1. SrCd2F6 (space group P-3m1): SevenNet-l3i5 (machine-learned potential) second-order elastic constant C$_{44}$ 35.82 GPa, isotropic Poisson ratio (VRH) 0.359, longitudinal sound velocity v$_l$ (polycrystalline) 4.754 km/s, S-wave velocity of the polycrystalline material 2.230 km/s, elastic-constant Debye temperature T$_D$ 304.6 K
2. CdSnSSe (space group R3m): DFT (PBEsol) second-order elastic constant C$_{44}$ 28.39 GPa, isotropic Poisson ratio (VRH) 0.333, longitudinal sound velocity v$_l$ (polycrystalline) 4.007 km/s, S-wave velocity of the polycrystalline material 2.005 km/s, elastic-constant Debye temperature T$_D$ 235.3 K
3. PtAg$_5$ (space group P$\bar{3}$m1): MACE-MPA-0 (machine-learned potential) second-order elastic constant C$_{44}$ 23.98 GPa, isotropic Poisson ratio (VRH) 0.354, longitudinal sound velocity v$_l$ (polycrystalline) 3.569 km/s, S-wave velocity of the polycrystalline material 1.698 km/s, elastic-constant Debye temperature T$_D$ 219.7 K
4. Ta8C5 (space group R-3m): SevenNet-l3i5 (machine-learned potential) second-order elastic constant C$_{44}$ 82.00 GPa
5. HgZn$_2$STe$_2$ (space group P3m1): Stillinger-Weber (force field) second-order elastic constant C$_{44}$ 20.53 GPa, isotropic Poisson ratio (VRH) 0.351, longitudinal sound velocity v$_l$ (polycrystalline) 3.925 km/s, S-wave velocity of the polycrystalline material 1.883 km/s, elastic-constant Debye temperature T$_D$ 210.9 K
6. PtCoSi$_4$ (space group R$\bar{3}$m): PET-OMat-S (machine-learned potential) second-order elastic constant C$_{44}$ 46.96 GPa, isotropic Poisson ratio (VRH) 0.368, longitudinal sound velocity v$_l$ (polycrystalline) 5.685 km/s, S-wave velocity of the polycrystalline material 2.601 km/s, elastic-constant Debye temperature T$_D$ 358.1 K
7. InGa5Sc2N8 (space group P-42m): GFN1-xTB (tight binding) second-order elastic constant C$_{44}$ 41.27 GPa, isotropic Poisson ratio (VRH) 0.318, longitudinal sound velocity v$_l$ (polycrystalline) 5.109 km/s, S-wave velocity of the polycrystalline material 2.637 km/s, elastic-constant Debye temperature T$_D$ 384.7 K
8. Ba$_2$FeNbO$_6$ (space group P4/mmm): SevenNet-l3i5 (machine-learned potential) second-order elastic constant C$_{44}$ 85.24 GPa, isotropic Poisson ratio (VRH) 0.255, longitudinal sound velocity v$_l$ (polycrystalline) 6.364 km/s, S-wave velocity of the polycrystalline material 3.650 km/s, elastic-constant Debye temperature T$_D$ 500.8 K